Simulation summary

C11H9ClN2 in P-1
functional: r2SCAN+rVV10 shifted to the HSE06 gap
refractive index n (λ → ∞): 1.87
optical permittivity ε$_{opt}$: 3.51
n(589 nm): 1.95
double refraction at long wavelengths: 0.482
birefringence value (Δn) at λ = 589 nm: 0.578
Abbe value: 15

Bi2GeSe4 in R-3m
functional: r2SCAN+rVV10 shifted to the HSE06 gap
refractive index n (λ → ∞): 4.44
optical permittivity ε$_{opt}$: 19.7
n(589 nm): 6.22
double refraction at long wavelengths: 0.196
birefringence value (Δn) at λ = 589 nm: 1.111
direct absorption edge (α = 1 μm⁻¹): 1.29 eV

K$_2$SnS$_6$O$_{21}$ in P$\bar{3}$, no. 147
functional: r2SCAN shifted to the HSE06 gap
refractive index n (λ → ∞): 1.55
optical permittivity ε$_{opt}$: 2.42
n(589 nm): 1.57
double refraction at long wavelengths: 0.011
birefringence value (Δn) at λ = 589 nm: 0.011
Abbe value: 67

H5As3O10 in P-1
functional: r2SCAN+rVV10 shifted to the HSE06 gap
refractive index n (λ → ∞): 1.70
optical permittivity ε$_{opt}$: 2.90
n(589 nm): 1.72
double refraction at long wavelengths: 0.072
birefringence value (Δn) at λ = 589 nm: 0.075
Abbe value: 55

Ba$_3$Sr$_2$Sb$_3$ in P6$_3$/mcm, no. 193
functional: r2SCAN+rVV10 shifted to the HSE06 gap
refractive index n (λ → ∞): 3.22
optical permittivity ε$_{opt}$: 10.4
n(589 nm): 3.91
double refraction at long wavelengths: 0.053
birefringence value (Δn) at λ = 589 nm: 0.390
direct absorption edge (α = 1 μm⁻¹): 0.93 eV

CsKSrI$_4$ in I4mm, no. 107
functional: r2SCAN shifted to the HSE06 gap + SOC
refractive index n (λ → ∞): 1.74
optical permittivity ε$_{opt}$: 3.03
n(589 nm): 1.79
double refraction at long wavelengths: 0.014
birefringence value (Δn) at λ = 589 nm: 0.015
Abbe value: 22

Sr2PoBr2 in P-3m1
functional: r2SCAN shifted to the HSE06 gap + SOC
refractive index n (λ → ∞): 2.14
optical permittivity ε$_{opt}$: 4.57
n(589 nm): 2.29
double refraction at long wavelengths: 0.059
birefringence value (Δn) at λ = 589 nm: 0.102
direct absorption edge (α = 1 μm⁻¹): 2.82 eV

NaZn$_2$GaSe$_4$ in I$\bar{4}$2m, no. 121
functional: r2SCAN+rVV10 shifted to the HSE06 gap
refractive index n (λ → ∞): 2.38
optical permittivity ε$_{opt}$: 5.66
n(589 nm): 2.55
double refraction at long wavelengths: 0.011
birefringence value (Δn) at λ = 589 nm: 0.005
direct absorption edge (α = 1 μm⁻¹): 2.54 eV